Computed values

crystal & system & functional & remark & charge state with the lowest formation energy at every Fermi level in the Si$_{0.75}$Ge$_{0.25}$ gap [e] \\
\hline
Si dangling bond (backed by two Si and one Ge) with added F near the interface of nitrided SiO2 on Si0.75Ge0.25(110) strained to Si & in the Si$_{0.75}$Ge$_{0.25}$, 1.0 Å away from interface 2 & HSE & one site in one model; shallow levels aren't counted; a lower structure may be missing & 0.00 \\